| formula | case | method | remark | result |
|---|---|---|---|---|
| TMS-functionalized amorphous SiO2 with 2.1 O-TMS groups/nm² and 2.1 OH groups/nm² | etch step (*O)3Si(OSi(CH3)3) + HF(g) + HF(g) → (*O)3SiF + HF(g) + Si(CH3)3(OH)(g) (HF replacing OSi(CH3)3, with a second HF as the proton's relay), at the Si that starts bonded to O at 1.59, O at 1.61, O at 1.65 and O at 1.65 Å, whose 1.59 Å bond breaks, 1.45 nm² cell | r2SCAN+rVV10 | not checked against measurements; one patch of a glass that a learned potential made; one site of one small amorphous model | co-adsorption energy of both molecules before reaction (negative if bound) -1.01 eV |
| heavily Be-doped InAlP2 (P-4m2) with 6.25% substitution on the In sublattice (6.8×10²⁰ cm⁻³) | ordered alloy, periodic array of neutral dopants, at the undoped r2SCAN lattice, no spin-orbit coupling | LAK on r2SCAN geometries | not checked against measurements | Fermi level below the valence band edge (undoped host with as many holes in jellium) 0.199 eV |
| cubic Y2O3 | defect pair of a Zr substitutional on Y and a vacancy on the O sublattice, charge 0, spin 1/2, on the Y site with 6 O at a mean 2.28 Å, about C1 symmetry, nucleus: Y with 5 O at 2.26 to 2.32 Å, 3.75 Å from the atom with the most spin | DD-PBE0 on HSE06 geometries | - | net spin on the atom (in its Voronoi cell) 0.149 electrons |
| otherwise H-terminated Ge(001)-(2×1) | reaction BCl2* + H* → BCl* + HCl(g) (elimination from an adsorbed fragment; the group's Cl leaves with the other site's H, and its B atom bonds to that site) at the two atoms of one dimer (Ge-BCl2 and Ge-H), 2.56 nm² cell | RPBE//r2SCAN+rVV10 | not checked against measurements | activation barrier 2.35 eV |
| rock salt Zn0.67Mg0.33O with Se on 8.33% of the anion sites | stress-free, one quasi-random Zn32Mg16O44Se4 cell | HSE06 on r2SCAN+rVV10 geometries | the same calculation in r2SCAN+rVV10 missed its lab check | energy relative to the wurtzite phase 224.0 meV per formula unit |
| bare Mo(110) | surface Mo atom (bonded to H and 10 Mo, and to Si of the adsorbate; level with the adsorbate-free surface's top heavy atom; one of 2 alike) beside intact adsorbed SiH3, coverage 0.89 per nm² | r2SCAN ΔSCF on r2SCAN+rVV10 geometries | its lab check passed, but had no case like this; at best metastable, as a reacted form is lower | core-level Mo 3d5/2 binding energy (from the Fermi level, calibrated to one measured line) 227.66 eV; core-level Mo 3d5/2 binding-energy shift (relative to the substrate's own line) -0.23 eV; initial-state part of the Mo 3d5/2 shift (relative to the substrate's own line) -0.19 eV; final-state (screening) part of the Mo 3d5/2 shift (relative to the substrate's own line) -0.04 eV |
| the reaction Rh(cod)(Cp)* → Rh(cod)* + (Cp)* on Rh(211) precovered with 1.1 (Cp) per nm² | 1.78 nm² cell, cod: 1,5-cyclooctadiene | rev-vdW-DF2 | this method missed its lab check on clean surfaces' barriers; an adsorbate's ring lies on the surface, and has nearly left its metal | activation barrier from the adsorbed reactant 0.29 eV |
| amorphous indium-gallium oxide (1:5 In:Ga) | O atom (neighbours Ga at 1.90 Å (which has 4 O), Ga at 1.98 Å (4 O), Ga at 2.01 Å (4 O); 1.87 Å from the defect) at an O vacancy (charge +2; the missing O was bonded to 3 Ga; nearest metals Ga at 1.8 Å, Ga at 1.9 Å, Ga at 3.3 Å, Ga at 3.5 Å and Ga at 3.6 Å) | HSE06 ΔSCF on r2SCAN geometries | not checked against measurements; a learned potential made the glass; includes a lasting rearrangement of the glass; without the cell's charged background, about 0.2 eV higher per unit of positive charge | core-level O 1s binding-energy shift (relative to its element's mean in the defect-free film) 0.93 eV |
| V_O near the interface of amorphous HfO2 deposited on monolayer WSe2 | 3.2 Å into the amorphous HfO2 from interface 1, at a site bonded to 3 Hf | HISS | one site in one model; a nearby site is lower; a lower state of another sort isn't counted; the defect moves or rebonds away from this site; a lower structure may be missing; the same calculation in HSE06 missed its lab check | transition level above valence band of monolayer WSe2 (+2/+1) 1.45 eV |
| amorphous gallium-zinc oxide (1:5 Ga:Zn) | O atom (neighbours Zn at 1.87 Å (which has 4 O), Ga at 1.87 Å (3 O), Zn at 1.91 Å (4 O); 2.42 Å from the defect) at an O vacancy (charge 0; the missing O was bonded to 1 Ga and 3 Zn; nearest metals Ga at 1.5 Å, Zn at 1.6 Å, Zn at 2.7 Å, Zn at 2.8 Å and Zn at 3.1 Å) | r²SCAN | such values missed their lab check; a learned potential made the glass | quadrupole coupling C_Q of ¹⁷O 4.39 MHz; field-gradient asymmetry η 0.42 |
| the reactant complex of the gas-phase protolysis Ta(CH3)3Cl2 + CH3OH → Ta(CH3O)(CH3)3Cl + HCl | singlet | r2SCAN-D4//ωB97X-D3(BJ) | not checked against measurements | enthalpy at 298 K relative to the separated reactants -29.8 kJ/mol |
| monoclinic ZrO2 | Cd substitutional on Zr, charge -1, spin 1/2, about C1 symmetry, nucleus: O with 3 Zr at 2.14 to 2.24 Å and 1 Cd at 2.34 Å, 2.68 Å from the atom with the most spin | DD-PBE0 on HSE06 geometries | this charge is never the stable one | isotropic ¹⁷O hyperfine coupling a -4.35 MHz; axial ¹⁷O hyperfine coupling b (A∥ = a + 2b) -5.69 MHz; quadrupole coupling eQVzz/h of ¹⁷O -0.89 MHz; net spin on the atom (in its Voronoi cell) 0.032 electrons |